{"compound": "Hf3ZrO8", "space_group": "P-1", "system": "P-1 order with 46% unlike pairs", "method": "DFT-PBEsol", "energy of formation [eV per atom]": -3.7}
{"compound": "ordered Cd₀.₂₅Mg₀.₇₅S₀.₈₇₅Se₀.₁₂₅", "space_group": "#8", "method": "LAK", "remark": "doubtful: it includes the strain energy of another functional's geometry", "energy of formation [eV per atom]": -1.5}
{"compound": "In5Sb4Bi", "space_group": "Cm", "method": "PET-OMat-S (machine-learned potential)", "energy of formation [eV per atom]": -0.1}
{"compound": "ordered In₀.₅Ga₀.₅S", "space_group": "#164", "method": "PET-OMAD-S+D3(BJ) (machine-learned potential)", "energy of formation [eV per atom]": -0.6}
{"compound": "SrV2AgO6", "space_group": "Cmmm", "method": "PBE+U", "energy of formation [eV per atom]": -2.2}
{"compound": "Hf₂SiN₄", "space_group": "#74", "method": "DFT-PBE", "remark": "doubtful: it includes the strain energy of another functional's geometry", "energy of formation [eV per atom]": -1.2}
{"compound": "HfBaO₂F₂", "space_group": "#160", "method": "WC", "energy of formation [eV per atom]": -3.6}
{"compound": "ordered Sn₀.₂₅Si₀.₂₅Ge₀.₅", "space_group": "#156", "system": "P3m1 order with 33% unlike pairs", "method": "DFT-PBE", "energy of formation [eV per atom]": 0.1}